{"compound": "tetragonal Sc₄Ru₅Sn", "space_group": "P4/mmm", "method": "r2SCAN", "permittivity at 633 nm (ε1)": 6.3, "permittivity at 633 nm (ε2)": 9.4}